Computed values

PET-OMat-S (machine-learned potential) predicts that Hf3Pd2NiGaAl2 (space group Amm2) has a lowest optical phonon frequency at Γ (imaginary shown as negative) of 90.80 1/cm.
r2SCAN predicts that CsAgF3 (space group Cmmm) has an average DOS within approximately ±0.4 eV of the Fermi level of 0.268 states/eV per atom.
M11-L predicts that phosphorus incorporated on the silicon sublattice (site 5 of 7) in monoclinic Si7C (space group Pm, monoclinic) (doped with 7.14% phosphorus) has an average DOS within approximately ±0.4 eV of the Fermi level of 0.195 states/eV per atom.
HLE16 gives orthorhombic HgZnSe2 (space group Pna21, orthorhombic) a hole eff. mass (directional harmonic avg.) of 0.326 mₑ.